Calculated properties

According to one-shot HSE06 on r2SCAN+rVV10 orbitals and geometries, an unsupported 6-cation-layer HfO₂ (010) slab cleaved from the monoclinic P21/c phase (with 1 HCl taken up on each face per 26 Å² cell) (remark: not checked against measurements; sensitive to the arrangement of H; the k-mesh can miss a band edge) has a mean IE of the two faces of 8.67 eV, an Eea averaged over the two sides of 3.19 eV and a theoretical energy band gap (counting any surface states) of 5.48 eV.
According to one-shot HSE06 on r2SCAN+rVV10 orbitals and geometries, a free-standing (111) film of 3 cation layers cut from monoclinic (P21/c) ZrO2 (bare) (remark: not checked against measurements; the k-mesh can miss a band edge) has a mean IE of the two faces of 7.81 eV, an Eea averaged over the two sides of 2.40 eV and a theoretical energy band gap (counting any surface states) of 5.41 eV.
At the one-shot HSE06 on r2SCAN+rVV10 orbitals and geometries level, a free-standing (001) film of 6 cation layers cut from antipolar orthorhombic (Pbca) Hf0.5Zr0.5O2 (indexed on a 10.0 × 5.2 × 5.1 Å cell, Hf and Zr in alternate planes, with 2 H2O taken up on each face per 53 Å² cell) (remark: not checked against measurements; sensitive to the arrangement of H; the k-mesh can miss a band edge) shows a mean IE of the two faces of 7.22 eV, an Eea averaged over the two sides of 1.32 eV and a theoretical energy band gap (counting any surface states) of 5.90 eV.